First-principles data

Task: estimate the DD-PBE0 result for H_i in a-In-Ga-Zn-O (In:Ga:Zn = 1:3:2) (structure 6, 168 atoms per cell) (remark: a learned potential made the glass; not checked against measurements).
Answer: (+1/-1) CTL below the CBM (minimum-energy site for each charge, hydridic H only at -1) 0.00 eV and E_CBM − ε(+1/-1), each charge state in its own ground-state site 0.15 eV

Q: What does transition-state theory on r²SCAN+rVV10 give for the reaction O-H* + Hf(NMe2)4 → O-Hf(NMe2)3* + HNMe2 (Hf(NMe2)4 = tetrakis(dimethylamido)hafnium) at a full inhibitor layer of (diethylamino)trimethylsilane (bound by SiMe3(NEt2) + H* → SiC3H9* + C4H11N; 2.5 per nm²) on amorphous HfO2 with 6.7 OH per nm² (1.19 nm² cell, gas at 10 Pa) (remark: not checked against measurements; a surface atom is drawn up, over an unknown barrier; one patch of a glass that a learned potential made; the top may be a constrained point on the way into the layer; with estimated vibrations)?
A: The base-10 logarithm of the per-site net rate in s⁻¹ at 150 °C, assuming no competing reactions is -14.4, the base-10 logarithm of the per-site net rate in s⁻¹ at 250 °C, assuming no competing reactions is -12.7 and the base-10 logarithm of the per-site net rate in s⁻¹ at 350 °C, assuming no competing reactions is -11.5.

Task: estimate the DD-r²SCAN result for the point defect H_{i} in HfSiO4 (space group I41/amd) (spin state with total moment 1 μB for defect charge 0 and 0 μB for defect charge -1) (remark: one charge is never the lowest (negative U); one vibration describes it poorly; such barriers missed their lab check, and real ones can be far lower).
Answer: Marcus-theory energy barrier to electron capture, initial charge 0 0.34 eV, hole capture barrier Eb (classical, CCD, initial charge state q = -1) 1.34 eV and non-radiative hole-capture barrier by Marcus theory, starting from charge state -1 0.31 eV

Q: What does LAK on r²SCAN geometries give for an O atom (bonded to 1 Ga and 2 Zn at 1.82 to 1.92 Å) in non-crystalline In–Ga–Zn oxide with [In]:[Ga]:[Zn] = 1:1:4 (quenched, defect-free, sample ID 4) (remark: such values missed their lab check; a learned potential made the glass)?
A: The NQCC C_Q for ¹⁷O is 4.78 MHz.

Q: What does PBEsol give for a single W adatom at a B step (with a triangular microfacet) of Rh(111) (remark: the same calculation in r2SCAN+rVV10 missed its lab check on metal adatoms; one such structure, met by chance)?
A: The ΔE_ads relative to the free atom, after incorporation into or rearrangement of the surface is -9.003 eV.

Q: What does HSE06 on r²SCAN geometries give for an O atom (neighbours Ga at 1.84 Å (which has 3 O), Ga at 1.87 Å (4 O), Zn at 2.20 Å (5 O), Zn at 2.23 Å (5 O); 2.95 Å from the defect) at an O vacancy (charge +1; the missing O was bonded to 3 Ga; nearest metals Ga at 1.7 Å, Ga at 1.9 Å, Ga at 2.1 Å, Ga at 2.8 Å and Zn at 3.1 Å) in amorphous Ga-Zn-O with Ga:Zn = 5:1 (remark: a learned potential made the glass; this form is never the stable one in HSE06)?
A: The s-projected atomic spin population (PAW sphere) is 0.004 electrons and the α minus β p-electron population in the atom's PAW sphere is 0.054 electrons.

Q: What does LAK on r²SCAN geometries give for an O atom (bonded to 1 In, 1 Ga and 1 Zn at 1.83 to 2.07 Å) in non-crystalline In–Ga–Zn oxide with [In]:[Ga]:[Zn] = 3:1:2 (quenched, defect-free, sample ID 1) (remark: such values missed their lab check; a learned potential made the glass)?
A: The NQCC C_Q for ¹⁷O is 4.52 MHz.

Q: What does scalar-relativistic MP2 give for the isolated neutral H–Hg diatomic system (state: lowest found, energy reference: free atoms) (remark: not checked against measurements)?
A: The interatomic potential at 1.3 Å is 1.503 eV, the interatomic potential at 1.4 Å is 0.647 eV, the interatomic potential at 1.5 Å is 0.187 eV and the interatomic potential at 1.6 Å is -0.025 eV.